Simulation summary

1. silicon, Nb at an interstitial site (Nbᵢ), charge +2, spin 3/2, about Td symmetry, nucleus: Si with 4 Si at 2.35 to 2.36 Å, 6.1 Å from the atom with the most spin, mean of 24 alike: DFT-HSE06 (remark: sensitive to the k-mesh; the isotropic part lacks core polarization) isotropic ²⁹Si hyperfine parameter A_iso -1.48 MHz, anisotropic HF interaction constant b for ²⁹Si (defined by A∥ = a + 2b) -0.27 MHz
2. bridged organosilica glass (SiCOH) with 25% CH₂ and 75% O bridges (simulated as Si₃₂C₁₆O₄₈H₃₂), one Xe atom: transition-state theory on PBE0-D3(BJ) on r2SCAN+rVV10 geometries (remark: not checked against measurements; the glass is a bond-switching model; may hold only below about 10^4 Pa; uncertain by an order of magnitude or more; a real film may be far more permeable) common logarithm of the infinite-dilution permeability in mol m⁻¹ s⁻¹ Pa⁻¹ at T = 25 °C (median of 5 supercells) -37.6
3. gaseous MoOCl2, name: dichlorooxomolybdenum: B2GP-PLYP-D3(BJ)//ωB97X-D3(BJ) (remark: not checked against measurements) vertical ionization energy 9.29 eV, adiabatic ionization energy (AIE) 9.02 eV, vertical electron affinity 1.95 eV, AEA 2.07 eV, E(neutral) − E(anion) at the anion's equilibrium geometry 2.12 eV
4. a 4-atom In cluster on graphene, lowest form found, unreacted with the surface: rev-vdW-DF2 (remark: the same calculation in r2SCAN+rVV10 missed its lab check) average adatom–adatom binding energy per atom of the cluster, isolated-adatom reference (positive = attractive) 0.51 eV, detachment energy of one atom to an isolated adatom 1.18 eV, binding energy per atom relative to free atoms (positive = bound) 1.41 eV, E_frag (2 + 2 atoms, fragments adsorbed) 1.44 eV
5. the reaction Rh(MeCp)(chd)* → Rh(MeCp)* + chd* on Rh(111), chd: 1,3-cyclohexadiene: RPBE//rev-vdW-DF2 (remark: the saddle is mainly another motion than the bond's breaking; the reactant is unbound in this method, so this means little) activation energy (E_a) relative to the adsorbed reactant state 1.14 eV
6. amorphous Si₃N₄ surface with 4.3 NH₂ nm⁻² and 4.3 NH nm⁻², reaction [C2F3O2]* + Ru(tmm)(CO)3 → [C2F3O2]Ru(tmm)(CO)2* + CO (Ru(tmm)(CO)3 = tricarbonyl(trimethylenemethane)ruthenium) at a full inhibitor layer of CF3COOH (bound by CF3COOH + NH2* → C2O2F3* + NH3; 3.4 per nm²), 1.16 nm² cell: optB88-vdW//r2SCAN+rVV10 (remark: not checked against measurements; an unconfirmed saddle; its edge-sharing tetrahedra may be unusually reactive; one patch of a glass that a learned potential made; the slab has a lower form) E_TS − E(separated reactants) 0.97 eV, activation barrier from the adsorbed state 1.71 eV
7. N at the Σ3 (112)[1-10] symmetric tilt grain boundary in bcc W, one solute atom per 0.74 nm²: RPBE (remark: only its sign in r2SCAN was checked against measurements) free-surface minus interface segregation energy per solute atom (Rice-Wang, negative = embrittling), with the solute at its as-cleaved surface site -1.38 eV
8. gas-phase ion-pair formation e⁻ + AgCl(CNMe) → Ag(CNMe)⁺ + Cl⁻ + e⁻, CNMe: methyl isocyanide: PBE0-D3(BJ)//ωB97X-D3(BJ) (remark: not checked against measurements) reaction threshold energy from thermochemistry at 0 K 6.46 eV
9. OH_ads → H_ads + O_ads on NiSi₂(111), Si-terminated: rev-vdW-DF2 (remark: this method missed its lab check) activation energy (E_a) relative to the adsorbed reactant state 1.50 eV
10. Al(CH₃)₂BrCl adsorbed on Al-terminated γ-TiAl(110): rev-vdW-DF2 (remark: this method missed its lab check) reaction energy of formation from solid aluminum and the gases HBr, CH₄, HCl and H₂ -2.49 eV
11. bare (111)-oriented aluminum surface, F atom (bonded to Al of the surface) of reacted CF2 (split into CF (on Al) and F (on Al)), coverage 0.91 per nm²: r2SCAN ΔSCF on r2SCAN+rVV10 geometries (remark: not checked against measurements; other products may be lower) chemical shift of the fluorine 1s binding energy relative to fluorine bonded to carbon in CF₂ vapour, corrected by adding the work function of the adsorbate-free surface -7.63 eV, initial-state contribution to the F 1s core-level shift relative to F bonded to C in gas-phase CF₂, with the work function of the adsorbate-free surface added -4.32 eV, final-state relaxation contribution to the F 1s chemical shift from fluorine bonded to carbon in the free CF₂ molecule, vacuum-referenced by adding the adsorbate-free surface's work function -3.31 eV
12. Li₂AgSn (space group F4̄3m), r2SCAN structure: PBEsol + Boltzmann transport with a constant mean free path (remark: not checked against measurements) three-axis average of the transverse orbital MR at a field-mean free path product of 100 T nm 0.65 %, three-axis average of the transverse orbital MR at a field-mean free path product of 1000 T nm 22 %, three-axis-averaged longitudinal orbital magnetoresistance at Bλ = 100 T·nm 0.61 %, three-axis-averaged longitudinal orbital magnetoresistance at Bλ = 1000 T·nm 18 %
13. isolated system of one neutral strontium atom and one neutral tellurium atom, lowest electronic state found, relative to the separate atoms: scalar-relativistic ωB97M-V (remark: not checked against measurements) interaction energy ΔE_int at 0.7 Å 997.8 eV, interaction energy ΔE_int at 0.8 Å 604.2 eV, interaction energy ΔE_int at 0.9 Å 380.9 eV, interaction energy ΔE_int at 1 Å 251.3 eV, interaction energy ΔE_int at 1.1 Å 171.3 eV, interaction energy ΔE_int at 1.2 Å 118.9 eV
14. amorphous mixed oxide of indium, gallium and zinc in the atomic proportions 3:1:2, O atom (bonded to 2 In and 2 Zn; 3.18 Å from the defect) at an O vacancy holding one H (charge -1; as H on metal; the missing O was bonded to 3 In and 1 Zn; nearest metals Zn at 1.7 Å, In at 2.1 Å, In at 2.4 Å, In at 2.5 Å and In at 3.5 Å): DFT-r2SCAN (remark: such values missed their lab check; a learned potential made the glass; it may ionize in a larger cell; metals trap two of the electrons, and in HSE06 such forms are almost never as stable as charge +1; the sign means little, as η is near 1) ¹⁷O quadrupole coupling constant (C_Q) 1.56 MHz, quadrupole asymmetry parameter η 0.96
15. an isolated pair of neutral Ca and Sn atoms, lowest electronic state found, spin-unrestricted: scalar-relativistic ωB97M-V (remark: unlike r2SCAN's) net unpaired electron count at an internuclear distance of 0.9 Å 2, net unpaired electron count at an internuclear distance of 2 Å 0.00
16. acid hydrolysis of the Si–N bond in the SiCN cluster model Si(NH₂)₃-N(CH₃)SiH₃ by aqueous H₃O⁺, 3 further explicit waters, etchant at 1 mol/L, associative path: LC-ωPBE-D3(BJ)/SMD//B3LYP-D4 (remark: this method missed its lab check; in ωB97M-V/SMD it lies below a neighboring minimum, so is no barrier from that side) G(TS5) − G(separated reactants) for H transfer at 25 °C -69.9 kJ/mol